Formula & Symmetry & Case & Method & Remark & Result \\
\hline
cobalt & P6$_{3}$/mmc, No. 194 & [$\bar{1}$2$\bar{1}$0]-oriented step edge on the (10$\bar{1}$0) face, single-layer height, without reconstruction & r2SCAN+rVV10 on rescaled PBEsol geometries & this method missed its lab check & step formation energy per length (extrapolated to an isolated step from terraces 7.9 to 15.8 Å wide) 131.7 meV/Å \\
rhodium metal & Fm$\bar{3}$m, No. 225 & [1$\bar{1}$0]-oriented step edge on the (110) face, single-layer height, without reconstruction & RPBE on rescaled PBEsol geometries & the same calculation in r2SCAN+rVV10 missed its lab check; not converged with the slab's thickness or the k-mesh & step formation energy per length (extrapolated to an isolated step from terraces 5.7 to 13.2 Å wide) -2.7 meV/Å \\
TiN & Fm-3m & open step along [11-2] on the N-ended (111) surface, unreconstructed, one layer high & r2SCAN+rVV10 on rescaled PBEsol geometries & this method missed its lab check; may include a rearrangement that the flat terrace's cell can't make; the unreconstructed terrace may be unstable against steps; a single point with large forces left, so relaxing it would change the energy & step formation energy per length (extrapolated to an isolated step from terraces 4.5 to 13.4 Å wide) -261.0 meV/Å \\